Formula, Space group, System, Theory, Remark, Result
InFeO3, P63/mmc, -3% biaxial strain in the (0001) plane, SCAN, -, DOS within ~0.2 eV of E_F 0.242 states/eV per atom; DOS spin polarization near E_F 44.12 %; largest on-site spin moment 4.048 Bohr magnetons
tetragonal Sb2AlAs3, I-4m2, -, PBEsol+D3(BJ), -, DOS within ~0.2 eV of E_F 0.338 states/eV per atom
hexagonal Pd2Ge, P63/mmc, on the lattice of Co2Ge, PBE, -, DOS within ~0.2 eV of E_F 0.339 states/eV per atom
orthorhombic NiSi, Pmmn, -2.25% uniaxial strain along [100], TPSS, -, DOS within ~0.2 eV of E_F 0.270 states/eV per atom; mean Fermi velocity ⟨v_F⟩ 5.770 10⁵ m/s; E_strained − E_unstrained 1.414 meV/atom; uniaxial normal stress (compression negative) -1.418 GPa
trigonal Ga2NSb, P3m1, -, revPBE+D3(BJ), -, DOS within ~0.2 eV of E_F 0.347 states/eV per atom
orthorhombic TiWSi4, Amm2, "+2% uniaxial strain along [100], other dimensions held", vdW-DF-C09, -, DOS within ~0.2 eV of E_F 0.513 states/eV per atom
TiVO4, Cmmm, -3% uniaxial strain along [001], PBEsol, -, DOS within ~0.2 eV of E_F 0.443 states/eV per atom; DOS spin polarization near E_F 92.35 %; largest on-site spin moment 0.927 Bohr magnetons
EuRh2As2, I4/mmm, on the lattice of EuFe2As2, r²SCAN, doubtful, DOS within ~0.2 eV of E_F 0.658 states/eV per atom; DOS spin polarization near E_F 19.91 %
rhombohedral Fe2Pt, R32, on the lattice of Ru2Pt, PBEsol, -, DOS within ~0.2 eV of E_F 1.169 states/eV per atom; DOS spin polarization near E_F -68.72 %; largest on-site spin moment 2.773 Bohr magnetons
VNbS4, -, two-dimensional (2D) nanosheet, PBE, -, DOS within ~0.2 eV of E_F 0.449 states/eV per atom; DOS spin polarization near E_F -28.54 %; largest on-site spin moment 1.033 Bohr magnetons
trigonal NiMo2, P-3m1, -, PBE, -, DOS within ~0.2 eV of E_F 1.072 states/eV per atom
tetragonal Nb2CN, P4/mmm, -0.5% biaxial strain in the (001) plane, LDA, -, DOS within ~0.2 eV of E_F 0.440 states/eV per atom; mean Fermi velocity ⟨v_F⟩ 7.751 10⁵ m/s